Zn4Te2SSe (space group Amm2, #38)
functional: DFT (PBEsol)
directional harmonic mean hole mass ⟨1/m_h*⟩⁻¹: 0.203 mₑ
polycrystalline shear modulus in the Voigt-Reuss-Hill approximation: 26.89 GPa
aggregate Young's modulus Y (VRH): 70.06 GPa
frequency of the highest optical mode at Γ in the computed cell: 268.4 cm⁻¹
mixing energy relative to Zn4S3Se and Zn4Te3Se in the Amm2 structure: 30.07 meV per atom
polycrystalline Poisson's ratio ν (Hill average): 0.303